| crystal | space group | functional | incompressibility [GPa] |
|---|---|---|---|
| tetragonal BaCa2PAs | P4mm | DFT-PBE | 28 |
| rhombohedral GePb2C2 | R3m | PET-OMAD-S (machine-learned potential) | 70 |
| monoclinic Sc4GaB2N7 | Cm | PET-OMat-S (machine-learned potential) | 118 |
| monoclinic BaSrPd4P4 | C2/m | PET-OMAD-S (machine-learned potential) | 109 |